{"compound": "tetragonal Cs2Li2TiS4 (cesium lithium titanium sulfide)", "space_group": "P42/mcm", "method": "r2SCAN+rVV10", "Vzz(S) [×10²¹ V/m²]": 1.04, "η of the EFG at S": 0.35, "absolute value of eQV_zz/h at the sulfur nucleus [MHz]": 1.74, "highest NQR transition frequency for S [MHz]": 0.888}
{"compound": "cubic Fe-Rh-Ir-Zn compound FeRhIrZn", "space_group": "F-43m", "method": "r²SCAN", "average Bader volume of Fe [Å^3]": 9.6, "average Bader volume of Rh [Å^3]": 15.6, "average Bader volume of Ir [Å^3]": 18.3, "average Bader volume of Zn [Å^3]": 9.9}
{"compound": "tetragonal InVBr2F", "space_group": "P4/mmm", "method": "HSE06", "calculated direct gap Eg^dir [eV]": 1.61}
{"compound": "trigonal KNaRhF6 (potassium sodium rhodium fluoride)", "space_group": "P312", "method": "r²SCAN", "magnetic moment [μ_B/atom]": 0.00}